When K2RuO2Cl4 (I4/mmm) is calculated with DFT-LDA (remark: doubtful), the electron band mass is 7.67 mₑ. We ran r²SCAN on Mg2CdZnO4 (I-42m) and found that its electron band mass is 0.27 mₑ. We ran optB88-vdW on tetragonal BaNaSeF (P4/nmm) and found that its electron band mass is 0.32 mₑ. We ran r²SCAN on trigonal Ti₂Sr₃GeO₉ (P3̄m1) and found that its electron band mass is 1.01 mₑ. We ran GGA-PBEsol on tetragonal MgBa₂Se₂I₂ (I4/mmm) and found that its electron band mass is 0.44 mₑ. When orthorhombic Ti₂BiNaO₆ (Pmm2) is calculated with r²SCAN, the electron band mass is 1.36 mₑ. When Y3O4Br (P4/mmm) is calculated with GGA-PBEsol, the electron band mass is 0.40 mₑ. When trigonal CaSrNI (P3̄m1) is calculated with vdW-DF-cx, the electron band mass is 0.67 mₑ.